Computed values

Compound  Symmetry  Case  Theory  Result  experimental value
MgZnO$_{2}$  R3m, rhombohedral  (0001) in-plane biaxial strain of -1.6%  PBEsol  lowest optical phonon at the zone centre (negative if imaginary) 109.3 cm⁻¹; mean electronic relative permittivity 3.827  -
FeCoNi$_{6}$  R$\bar{3}$m, rhombohedral  -  MEAM (force field)  lowest optical phonon at the zone centre (negative if imaginary) 97.50 cm⁻¹  -
TaSiC$_{2}$  P3m1, trigonal  -  PBE  lowest optical phonon at the zone centre (negative if imaginary) 64.08 cm⁻¹  -
CuPt-ordered GaInAs2  R3m  -  PBE  lowest optical phonon at the zone centre (negative if imaginary) 48.88 cm⁻¹  -
ScNbSi$_{2}$  Pmn2$_{1}$, orthorhombic  -  PBEsol  lowest optical phonon at the zone centre (negative if imaginary) 154.8 cm⁻¹  -
PtInAl  F-43m  +3.6% biaxial strain in the (001) plane, other dimensions held  LDA  lowest optical phonon at the zone centre (negative if imaginary) 137.3 cm⁻¹  -
Li$_{2}$TaNbO$_{6}$  R3, rhombohedral  -  PBE  lowest optical phonon at the zone centre (negative if imaginary) 139.0 cm⁻¹  -
NiAs-type SnCu  -  -0.5% axial strain in the [0001] direction  r2SCAN  lowest optical phonon at the zone centre (negative if imaginary) 110.2 cm⁻¹  -
In$_{2}$GaAl$_{3}$P$_{6}$  Cm, monoclinic  -  MACE-MPA-0 (machine-learned potential)  lowest optical phonon at the zone centre (negative if imaginary) 65.94 cm⁻¹  -
ZrSiTe  P4/nmm, tetragonal  (100) in-plane biaxial strain of +1%  PET-OMat-S+D3(BJ) (machine-learned potential)  lowest optical phonon at the zone centre (negative if imaginary) 97.10 cm⁻¹  -
Co3Pd  P-6m2  -  PET-OMat-S (machine-learned potential)  lowest optical phonon at the zone centre (negative if imaginary) 90.45 cm⁻¹  -
Rb3AgO2  R-3c  -  SevenNet-0 (machine-learned potential)  lowest optical phonon at the zone centre (negative if imaginary) 38.16 cm⁻¹  -
InGa$_{2}$Al$_{3}$Sb$_{6}$  P31m, trigonal  -  PBE  lowest optical phonon at the zone centre (negative if imaginary) 40.53 cm⁻¹  -
NiAl$_{7}$  I4/mmm, tetragonal  (001) in-plane biaxial strain of +2.4%  PET-OMAD-S (machine-learned potential)  lowest optical phonon at the zone centre (negative if imaginary) 52.77 cm⁻¹  -
MgSc$_{2}$Al  Fm$\bar{3}$m, cubic  -  MACE-MPA-0 (machine-learned potential)  lowest optical phonon at the zone centre (negative if imaginary) 193.7 cm⁻¹  -
Mn6IrNiN2  Fm-3m  -  SevenNet-l3i5 (machine-learned potential)  lowest optical phonon at the zone centre (negative if imaginary) -61.11 cm⁻¹  -
Sn$_{2}$Si$_{3}$Ge$_{5}$  Cm, monoclinic  -  PET-OMAD-S (machine-learned potential)  lowest optical phonon at the zone centre (negative if imaginary) 44.41 cm⁻¹  -
TiAgCoAl  Pmmm, orthorhombic  -  PET-OMat-S (machine-learned potential)  lowest optical phonon at the zone centre (negative if imaginary) 82.47 cm⁻¹  -
LuTlPI  R3m, rhombohedral  -  PET-OMat-S+D3(BJ) (machine-learned potential)  lowest optical phonon at the zone centre (negative if imaginary) 52.43 cm⁻¹  -
Ta$_{3}$NbS$_{8}$  -  sheet, biaxial strain ε$_{∥}$ = +3%  r2SCAN  lowest optical phonon at the zone centre (negative if imaginary) 92.88 cm⁻¹  -
hcp La  -  (0001) in-plane biaxial strain of -1.6%  revPBE+D3(BJ)  lowest optical phonon at the zone centre (negative if imaginary) 13.91 cm⁻¹  -
GeSSe  P3m1, trigonal  -  r2SCAN+D3(BJ)  lowest optical phonon at the zone centre (negative if imaginary) 151.8 cm⁻¹  -
HfZr$_{3}$Se$_{8}$  P$\bar{3}$m1, trigonal  (0001) in-plane biaxial strain of +1.6%  optB88-vdW  lowest optical phonon at the zone centre (negative if imaginary) 53.89 cm⁻¹  -
ZrNCl  -  sheet  WC  lowest optical phonon at the zone centre (negative if imaginary) 66.36 cm⁻¹  -
GePb5C5Sn  Cm  -  MACE-MPA-0 (machine-learned potential)  lowest optical phonon at the zone centre (negative if imaginary) 53.71 cm⁻¹  -
TaP  I4$_{1}$md, tetragonal  -2.4% axial strain in the [100] direction  PBEsol  lowest optical phonon at the zone centre (negative if imaginary) 143.4 cm⁻¹  -
InCuGa2O4  P-6m2  -  PBEsol  lowest optical phonon at the zone centre (negative if imaginary) 48.94 cm⁻¹  -
AuAg$_{7}$InSn  Pm, monoclinic  -  SevenNet-0 (machine-learned potential)  lowest optical phonon at the zone centre (negative if imaginary) 28.22 cm⁻¹  -
AuGa$_{2}$  P4/mmm, tetragonal  -  PBE  lowest optical phonon at the zone centre (negative if imaginary) 56.71 cm⁻¹  -
Hg2PbP2  P-4m2  -  LDA  lowest optical phonon at the zone centre (negative if imaginary) 35.18 cm⁻¹  -
HfSiO$_{4}$  F$\bar{4}$3m, cubic  uniaxial [111] strain of -3.6%, laterally clamped  PBEsol  lowest optical phonon at the zone centre (negative if imaginary) -109.1 cm⁻¹; mean electronic relative permittivity 2.241  unstrained HfSiO4 (phase not stated): electronic permittivity = 3.8
Y3ScAl2N6  Pmmm  -  PET-MAD-S 1.6 (machine-learned potential)  lowest optical phonon at the zone centre (negative if imaginary) -321.0 cm⁻¹  -